harmonic transition-state theory on RPBE//rev-vdW-DF2 gives the elementary step Ru(acac)2* + H* → Ru(acac)* + acacH* over Ru(10-11) (Hacac: acetylacetone (enol), acac: acetylacetonate) (remark: only an estimate, as no saddle converged) a log10 of the forward rate constant in s⁻¹ (200 °C, per site at unit coverages) of -2.8, a log10 of the forward rate constant in s⁻¹ (300 °C, per site at unit coverages) of 0.3 and a log10 of the forward rate constant in s⁻¹ (400 °C, per site at unit coverages) of 2.4.
harmonic transition-state theory on RPBE//rev-vdW-DF2 gives Mo–I bond scission in MoI* to give Mo* and I* on Si-modified Mo(110) (14.3 Si adatoms per nm²) (surface cell area 1.12 nm²) (remark: the surface itself rearranges; an adsorbed state may be short-lived; the layer rearranges into a higher form than its reference, and a lower one may exist) a log10 of the forward rate constant in s⁻¹ (200 °C) of 8.8, a log10 of the forward rate constant in s⁻¹ (300 °C) of 9.6 and a log10 of the forward rate constant in s⁻¹ (400 °C) of 10.2.
harmonic transition-state theory on optB88-vdW//rev-vdW-DF2 predicts that *CH3CHNCH3 → *CH3CNCH3 + *H on RuAl(100) (Al-terminated) (remark: the same calculation in rev-vdW-DF2 missed its lab check on barriers) has a log10 of the forward rate constant in s⁻¹ (200 °C) of 9.9, a log10 of the forward rate constant in s⁻¹ (300 °C) of 10.6, a log10 of the forward rate constant in s⁻¹ (400 °C) of 11.0, a log10 of the backward rate constant in s⁻¹ (300 °C, per site at unit coverages) of 8.0 and a log10 of the reaction probability per collision from the gas (300 °C) of 0.0.
harmonic transition-state theory on r2SCAN+rVV10//rev-vdW-DF2 predicts that the H-transfer step from adsorbed CH2CHCHCH2 to the Ir(211) surface, CH2CHCHCH2* → CH2CHCCH2* + H* (remark: the same calculation in rev-vdW-DF2 missed its lab check on barriers) has a log10 of the forward rate constant in s⁻¹ (200 °C) of 5.4, a log10 of the forward rate constant in s⁻¹ (300 °C) of 6.7, a log10 of the forward rate constant in s⁻¹ (400 °C) of 7.6, a log10 of the backward rate constant in s⁻¹ (300 °C, per site at unit coverages) of 7.1 and a log10 of the reaction probability per collision from the gas (300 °C) of 0.0.